DFT results

compound  symmetry  case  functional  remark  incompressibility [GPa]
GeBr2  P-3m1  -  rev-vdW-DF2  -  19
WZnGa2  I-4m2  -  r2SCAN meta-GGA  doubtful: differences from other cells or methods may come from unequal k-meshes, smearings or other settings  165
Y5Cu4Al  P4/mmm  -  PET-OMat-S (machine-learned potential)  -  67
Cs3Rb2AuSbP  R3m  -  PET-OMAD-S (machine-learned potential)  -  17
LiYbS2  R-3m  -  DFT (PBEsol)  -  56
EuAgAl3  I4mm  -  r2SCAN meta-GGA  -  69
Zr3Ta5N8  Amm2  constrained to the Ta5Nb3N8 lattice  r2SCAN meta-GGA  -  375
Ca3Ag2Al  P4/mmm  -  HSE06 hybrid DFT  -  36